DFT results

When YPd₁₂Bi₃ (No. 123) is calculated with r2SCAN, the mean Bader basin volume (Y) is 13.2 Å³, the mean Bader basin volume (Pd) is 17.1 Å³ and the mean Bader basin volume (Bi) is 18.8 Å³.
We ran r2SCAN on Fe2Co3Ni2 (C2/m) and found that its mean Bader basin volume (Fe) is 10.7 Å³, its mean Bader basin volume (Co) is 11.1 Å³ and its mean Bader basin volume (Ni) is 11.3 Å³.
When Sr2CaBr6 (P42/mnm) is calculated with r²SCAN+rVV10, the mean Bader basin volume (Sr) is 19.7 Å³, the mean Bader basin volume (Ca) is 13.9 Å³ and the mean Bader basin volume (Br) is 45.1 Å³.
We ran r²SCAN+rVV10 on Tl₂B₂Se₇ (No. 15) and found that its mean Bader basin volume (Tl) is 31.7 Å³, its mean Bader basin volume (B) is 6.4 Å³ and its mean Bader basin volume (Se) is 29.2 Å³.
We ran r2SCAN on Ca₂Ir₃ZnSi₄ (No. 115) and found that its mean Bader basin volume (Ca) is 12.6 Å³, its mean Bader basin volume (Ir) is 26.0 Å³, its mean Bader basin volume (Zn) is 13.7 Å³ and its mean Bader basin volume (Si) is 13.0 Å³.
When Li₃Y₃TiS₈ (No. 166) is calculated with r2SCAN, the mean Bader basin volume (Li) is 3.8 Å³, the mean Bader basin volume (Y) is 14.2 Å³, the mean Bader basin volume (Ti) is 9.1 Å³ and the mean Bader basin volume (S) is 31.1 Å³.
When CsLiBaBr₄ (No. 11) is calculated with r²SCAN+rVV10, the mean Bader basin volume (Cs) is 40.2 Å³, the mean Bader basin volume (Li) is 3.5 Å³, the mean Bader basin volume (Ba) is 27.7 Å³ and the mean Bader basin volume (Br) is 42.3 Å³.
When Cs₃BS₃ (No. 14) is calculated with r²SCAN+rVV10, the mean Bader basin volume (Cs) is 37.8 Å³, the mean Bader basin volume (B) is 4.6 Å³ and the mean Bader basin volume (S) is 35.8 Å³.
We ran r²SCAN+rVV10 on C₁₆H₁₄F₃N₅O (No. 4) and found that its mean Bader basin volume (C) is 8.7 Å³, its mean Bader basin volume (H) is 5.9 Å³, its mean Bader basin volume (O) is 15.2 Å³, its mean Bader basin volume (N) is 14.6 Å³ and its mean Bader basin volume (F) is 15.8 Å³.
We ran r2SCAN on Y2PdAl8 (P4/mmm) and found that its mean Bader basin volume (Y) is 15.6 Å³, its mean Bader basin volume (Pd) is 34.4 Å³ and its mean Bader basin volume (Al) is 17.3 Å³.
When Ni₁₄CuGa (No. 38) is calculated with r2SCAN, the mean Bader basin volume (Ni) is 10.7 Å³, the mean Bader basin volume (Cu) is 10.6 Å³ and the mean Bader basin volume (Ga) is 10.9 Å³.
We ran r2SCAN on NaCaNi (No. 164) and found that its mean Bader basin volume (Na) is 28.9 Å³, its mean Bader basin volume (Ca) is 32.3 Å³ and its mean Bader basin volume (Ni) is 28.3 Å³.
We ran r2SCAN on Hf2Nb4Ga3C3 (C2/c) and found that its mean Bader basin volume (Hf) is 13.4 Å³, its mean Bader basin volume (Nb) is 13.8 Å³, its mean Bader basin volume (Ga) is 20.4 Å³ and its mean Bader basin volume (C) is 11.9 Å³.
When Ca₂BiScO₆ (No. 14) is calculated with r2SCAN, the mean Bader basin volume (Ca) is 11.8 Å³, the mean Bader basin volume (Bi) is 12.2 Å³, the mean Bader basin volume (Sc) is 8.3 Å³ and the mean Bader basin volume (O) is 14.1 Å³.
When Sc4Fe3In16 (P4/mmm) is calculated with r2SCAN, the mean Bader basin volume (Sc) is 13.8 Å³, the mean Bader basin volume (Fe) is 15.2 Å³ and the mean Bader basin volume (In) is 25.2 Å³.
When NaAuUSe₃ (No. 63) is calculated with r²SCAN+rVV10, the mean Bader basin volume (Na) is 10.3 Å³, the mean Bader basin volume (Au) is 23.4 Å³, the mean Bader basin volume (U) is 20.2 Å³ and the mean Bader basin volume (Se) is 31.5 Å³.
We ran r²SCAN+U on Cu₂MnCl₆ (No. 14) and found that its mean Bader basin volume (Cu) is 11.2 Å³, its mean Bader basin volume (Mn) is 11.4 Å³ and its mean Bader basin volume (Cl) is 26.5 Å³.
We ran r2SCAN on K₂CaP₂O₇ (No. 14) and found that its mean Bader basin volume (K) is 19.5 Å³, its mean Bader basin volume (Ca) is 11.8 Å³, its mean Bader basin volume (P) is 2.9 Å³ and its mean Bader basin volume (O) is 16.9 Å³.
We ran r2SCAN on Zr₂S (No. 58) and found that its mean Bader basin volume (Zr) is 17.8 Å³ and its mean Bader basin volume (S) is 20.3 Å³.
We ran r2SCAN on K₃TmV₂O₈ (No. 164) and found that its mean Bader basin volume (K) is 19.3 Å³, its mean Bader basin volume (Tm) is 12.2 Å³, its mean Bader basin volume (V) is 7.5 Å³ and its mean Bader basin volume (O) is 17.3 Å³.
We ran r2SCAN on Ir2ZnSn2 (Immm) and found that its mean Bader basin volume (Ir) is 20.6 Å³, its mean Bader basin volume (Zn) is 12.0 Å³ and its mean Bader basin volume (Sn) is 17.6 Å³.
When YZnInSe₃ (No. 63) is calculated with r²SCAN+rVV10, the mean Bader basin volume (Y) is 14.9 Å³, the mean Bader basin volume (Zn) is 13.8 Å³, the mean Bader basin volume (In) is 28.4 Å³ and the mean Bader basin volume (Se) is 33.2 Å³.
We ran r²SCAN+rVV10 on BaSr₂As (No. 160) and found that its mean Bader basin volume (Ba) is 84.9 Å³, its mean Bader basin volume (Sr) is 27.2 Å³ and its mean Bader basin volume (As) is 52.0 Å³.
When BaHgSnS₄ (No. 40) is calculated with r²SCAN+rVV10, the mean Bader basin volume (Ba) is 27.0 Å³, the mean Bader basin volume (Hg) is 24.6 Å³, the mean Bader basin volume (Sn) is 17.7 Å³ and the mean Bader basin volume (S) is 30.8 Å³.